| Crystal | System | Theory | Remark | Result |
|---|---|---|---|---|
| bare β-Ga2O3 (010) surface | surface Ga atom (bonded to 3 O, and to Cl of the adsorbate; level with the adsorbate-free surface's top heavy atom; one of 3 alike) beside reacted SiH2Cl2 (split into SiH2 (on O) and 2 × Cl (on Ga)), coverage 0.73 × 10¹⁴ cm⁻² | r2SCAN ΔSCF on r2SCAN+rVV10 geometries | its lab check passed, but had no case like this; the surface is metastable, as it has a lower form; other products may be lower | EB(Ga 2p3/2) − EB(substrate Ga 2p3/2) 0.68 eV; ΔBE_initial(Ga 2p3/2) vs. substrate peak 0.67 eV; core-hole screening contribution to the Ga 2p3/2 BE shift relative to the substrate signal 0.01 eV |
| clean (110) surface of GaAs | surface Ga atom (bonded to H and 3 As; 0.1 Å below the adsorbate-free surface's top heavy atom) beside the adsorbed product of the step H2 → H* + H* (H2 dissociates at a bond to H), coverage 0.74 × 10¹⁴ cm⁻² | r2SCAN ΔSCF on r2SCAN+rVV10 geometries | its lab check passed, but had no case like this; the product may have lower forms | EB(Ga 2p3/2) − EB(substrate Ga 2p3/2) -0.22 eV; ΔBE_initial(Ga 2p3/2) vs. substrate peak -0.50 eV; core-hole screening contribution to the Ga 2p3/2 BE shift relative to the substrate signal 0.28 eV |
| bare In0.5Ga0.5As(110) | surface Ga atom (bonded to 3 As, and to Cl of the adsorbate; 0.4 Å below the adsorbate-free surface's top heavy atom) beside reacted SiH2Cl2 (split into ClH2Si (on As) and Cl (on Ga)), coverage 0.69 per nm² | HSE06 ΔSCF on r2SCAN+rVV10 geometries | its lab check passed, but had no case like this; the alloy is an ordered stand-in; other products may be lower | EB(Ga 2p3/2) − EB(substrate Ga 2p3/2) 0.12 eV |